First-principles data

Within vdW-DF2, Lu5In [P4/mmm] is found to have a density of states within about 0.2 eV of the Fermi energy of 1.188 states/eV per atom. Within HSE06, TaMoCo4 [F-43m] (on the lattice of HfMoCo4) is found to have a density of states within about 0.2 eV of the Fermi energy of 0.458 states/eV per atom, a spin polarization P close to the Fermi level of 24.67 % and a maximum atom-resolved spin moment of 1.946 μB. Within PBEsol, Ga3In3Sb2P4 [Cm] ((001)-plane biaxial strain: +0.8%) is found to have a volume of 25.4 Å³ per atom. Within r2SCAN, Cu8Ir [I4/mmm] (-0.75% uniaxial deformation along [110]) is found to have an average lateral strain of 0.329 %. Within WC, RbLi5H4At2 [C222] is found to have a calculated Eg^dir of 3.290 eV. HfN [P-62m] was studied in SevenNet-0 (machine-learned potential) (remark: without LO-TO splitting), where its ω_max(Γ) equals 614 cm^-1. Ba4H4At3I [I4mm] was studied in optB88-vdW (remark: doubtful: the pseudopotential, basis or grid may have caused an error), where its effective mass of electrons equals 0.40 m_e. AgLa3N3 [P4/mmm] was studied in r²SCAN+SOC, where its volume equals 18.6 Å³ per atom. Within HSE06, CoNiO2 [R-3m] ((0001)-plane biaxial strain: +2.4%) is found to have a volume of 9.8 Å³ per atom. Al2RuW [Ama2] was studied in PBEsol+DMFT, where its largest lasting magnetic moment of any d shell in the paramagnetic regime equals 0.057 μB, its maximum instantaneous local moment of a d shell equals 1.505 μB and its quasiparticle mass renormalization equals 1.060. Mg3SnTe4 [R-3m] was studied in r2SCAN, where its lowest optical-branch frequency at the BZ center (negative for an imaginary mode) equals 47.74 cm^-1. Within HSE06, Sr6AsN [C2/m] (remark: without LO-TO splitting) is found to have an ω_max(Γ) of 263 cm^-1. InSc2N3 [Immm] (pressurized to 10 GPa) was studied in LDA, where its calculated Eg^dir equals 1.510 eV. Within PBEsol, W2Mo4RuRh [Pmmm] (remark: without LO-TO splitting) is found to have an ω_max(Γ) of 275 cm^-1. Pb3V2NbMg6 [C2/m] (fixed Mg6Ti2NbPb3 cell) was studied in PBEsol, where its density of states within about 0.4 eV of the Fermi energy equals 0.693 states/eV per atom, its spin polarization P close to the Fermi level equals 30.40 % and its maximum atom-resolved spin moment equals 2.498 μB. Within HSE06, Sr2CdSn3 [Cm] is found to have a lowest optical-branch frequency at the BZ center (negative for an imaginary mode) of 55.68 cm^-1.